rev-vdW-DF2 predicts that a freestanding sheet of GaCuO2 (R3m) (1 monolayer) (remark: doubtful) has a cleavage energy of 0.31 J/m2.